First-principles data

formula & space group & functional & result & experimental value \\
\hline
AgK$_{2}$F$_{5}$ & C2 & r2SCAN & calculated least direct gap 1.51 eV & - \\
AgCsCl$_{2}$ & Cmce & HSE06 & calculated least direct gap 3.86 eV & - \\
Sr$_{2}$BC$_{3}$N$_{3}$ & C2 & r2SCAN & calculated least direct gap 1.10 eV & - \\
LaScN2 & P63/mmc & HSE06 & calculated least direct gap 1.83 eV; density 6.19 g/cm³; energy above competing phases 154 meV/atom & - \\
ordered In$_{0.5}$Al$_{0.5}$P & Pna2$_{1}$ & r2SCANh & calculated least direct gap 2.62 eV; density 3.71 g/cm³; energy above competing phases 4 meV/atom & In0.5Al0.5P (alloy, F-43m): smallest direct gap 2.61 eV (film, 6e+17 carriers per cm³, p-type cladding layer in laser structure, photoreflectance) \\
TiNF & P4/nmm & HSE06 & calculated least direct gap 2.31 eV; density 3.64 g/cm³ & - \\
PdNaKH$_{2}$ & P4/nmm & HSE06 & calculated least direct gap 1.59 eV; density 3.16 g/cm³; energy above competing phases 28 meV/atom & - \\
MoNaF$_{4}$ & C2/c & HSE06 & calculated least direct gap 4.44 eV; density 3.76 g/cm³ & - \\